Computed values

formula, case, theory, broken back-bond count per simulation cell
initially bare m-WO3(001) after adsorption of 2.8 HBr/nm², surface area of 1.08 nm² per cell, r2SCAN+rVV10, 0
"Ge(111), with one H on each top Ge atom, after replacing 4.8 H per nm² by F", 1.25 nm² cell, r2SCAN+rVV10, 0